| Crystal | Space group | Case | Theory | Remark | Result |
|---|---|---|---|---|---|
| rock-salt SnSe | Fm-3m | Cu substituting for Sn, 1 in 16 | SevenNet-0 (machine-learned potential) | - | substitution energy E<sub>sub</sub> 0.5 eV |
| TaW3S3Se5 | Cm | neutral Ta-on-W antisite (next to 1 S and 5 Se), 24-atom cell | rVV10 | - | average DOS within approximately ±0.4 eV of the Fermi level 0.471 states/eV per atom |
| InGaN<sub>2</sub> | #9 | neutral Cu in an interstitial position, 32-atom cell, from the pure elements | SevenNet-l3i5+D3(BJ) (machine-learned potential) | - | E<sub>form</sub> 3.2 eV |
| Pd<sub>2</sub>AgSn | #12 | - | GGA-PBEsol | - | volumetric mass density 11.16 g cm⁻³; mean nearest-neighbour distance 2.807 Å; Ag–neighbour distance averaged over the 12 closest atoms 2.853 Å |
| Sc<sub>2</sub>Zn<sub>3</sub>Al | #194 | (10-10) slab, 9.1 Å film | HSE | - | average DOS within approximately ±0.2 eV of the Fermi level 0.656 states/eV per atom |
| HfNi2As2 | P-3m1 | - | MACE-MPA-0 (machine-learned potential) | - | volume per atom 16 Å3/atom |
| Al<sub>3</sub>GaGe<sub>4</sub>O<sub>14</sub> | #1 | - | r²SCAN | - | CBM effective mass 0.38 mₑ |
| PdTaF<sub>6</sub> | #12 | - | r²SCAN+D3(BJ) | - | average DOS within approximately ±0.2 eV of the Fermi level 0.584 states/eV per atom |
| Ge<sub>2</sub>Si<sub>3</sub> | #15 | (110) slab, 4.7 Å film, hydrogen-capped | HSEsol | - | VBM depth below vacuum 5.7 eV |
| Sr<sub>4</sub>Zn<sub>3</sub>Ge | #25 | neutral Ge vacancy, 32-atom cell, from the pure elements | r²SCAN+D3(BJ)-ATM | - | E<sub>form</sub> 1.9 eV |
| Be<sub>2</sub>SeTe | #122 | - | HSE03 | - | calculated VBM–CBM gap 2.8 eV |
| Sn3S4Se2 | P3m1 | - | DFT-LDA | - | K<sub>0</sub> 38 GPa |
| Cr3MnGa2 | P4mm | neutral Ga-on-Mn antisite, 24-atom cell, from the pure elements | MACE-MPA-0 (machine-learned potential) | - | E<sub>form</sub> 1.2 eV |
| VRh3 | P63/mmc | (0001) surface, 12.8 Å film | r²SCAN+rVV10 | - | E<sub>vac</sub> − E<sub>F</sub> 5.2 eV |
| L12 AgCu<sub>3</sub> | - | (111) slab, 8.6 Å film | r²SCAN+rVV10 | doubtful: it includes the strain energy of another functional's geometry | surface energy 1.5 J m-2 |
| Hf<sub>2</sub>PSe<sub>2</sub> | #166 | - | r²SCAN | - | average DOS within approximately ±0.4 eV of the Fermi level 0.278 states/eV per atom |
| MoPtNi2 | I4/mmm | neutral Mo vacancy, 32-atom cell, from the pure elements | vdW-DF-cx | doubtful: it includes the strain energy of another functional's geometry | E<sub>form</sub> 1.5 eV |
| Ge<sub>3</sub>C<sub>5</sub> | #8 | - | DFT-LDA | - | E<sub>form</sub> 0.8 eV/atom |
| AuInSb | #216 | (110) slab, 7.1 Å film | HSE | - | E<sub>vac</sub> − E<sub>F</sub> 4.5 eV |
| Ti<sub>3</sub>W<sub>5</sub> | #12 | neutral W-on-Ti antisite (next to 8 Ti and 6 W), 24-atom cell, W-rich | TM | doubtful: it includes the strain energy of another functional's geometry | E<sub>form</sub> -0.3 eV |
| Pt<sub>6</sub>AuIn | #123 | neutral Pt-on-Au antisite, 32-atom cell | mBEEF | - | average DOS within approximately ±0.4 eV of the Fermi level 0.882 states/eV per atom |
| CoRhF<sub>6</sub> | #148 | (11-20) slab, 9.9 Å film | GGA-PBEsol | - | E<sub>vac</sub> − E<sub>F</sub> 7.4 eV |
| Ta2AlRh5 | P4/mmm | far pair | AM05 | doubtful: it includes the strain energy of another functional's geometry | pair association energy (negative favors association) 0.778 eV |
| LaAg3Zn2 | P63/mmc | - | GGA-PBEsol | - | E<sub>form</sub> -0.2 eV/atom |